Calculated properties

* rhombohedral BaTiO3 (R3m), interstitial Mo: DD-RSH-CAM (remark: a lower state may be missing; less sure for a partly filled d or f shell; a charge may not be stable; the guest may have taken a host atom's site; this method missed its lab check) E(4+/5+) - E$_{VBM}$ 2.69 eV, E$_{CBM}$ - E(4+/5+) 2.50 eV, E(3+/4+) - E$_{VBM}$ 2.98 eV, E$_{CBM}$ - E(3+/4+) 2.21 eV, E(2+/3+) - E$_{VBM}$ 3.18 eV, E$_{CBM}$ - E(2+/3+) 2.01 eV